Simulation summary

Task: estimate the r²SCAN+U result for YbCrF$_{6}$ (R$\bar{3}$).
Answer: convex hull distance ΔE$_{hull}$ 26 meV atom⁻¹ and theoretical density 4.84 g/cm³

Q: What does r²SCAN+rVV10 give for C$_{20}$H$_{20}$Br$_{4}$I$_{2}$N$_{4}$ (P$\bar{1}$)?
A: The zz component of the I electric-field-gradient tensor in its principal axis system is 134 ×10²¹ V/m², the electric field gradient asymmetry η at the iodine nucleus is 0.15, the abs(C$_{Q}$) for I is 2223 MHz and the maximum iodine nuclear quadrupole resonance (NQR) frequency is 664 MHz.

Task: estimate the r²SCAN+rVV10 result for C$_{14}$H$_{11}$FN$_{2}$O$_{3}$ (Cc).
Answer: average Bader charge of C 0.27 e, average Bader charge of H 0.13 e, average Bader charge of O -1.18 e, average Bader charge of N -0.53 e and average Bader charge of F -0.69 e

Task: estimate the r2SCAN meta-GGA result for TiCoIn (Cmcm).
Answer: resistivity–mean free path product along the worst axis 47.4 ×10⁻¹⁶ Ω m²